r²SCAN gives C$_{2}$Hf$_{3}$N$_{2}$Nb [P4mm] a D$_{calc}$ of 11.94 g/cm³, a mean nearest-neighbour (NN) spacing of 2.226 Å, a lattice parameter a of 3.219 Å, a cell parameter along the c axis of 9.131 Å and an average distance from the Nb site to its 6 nearest neighbors of 2.270 Å.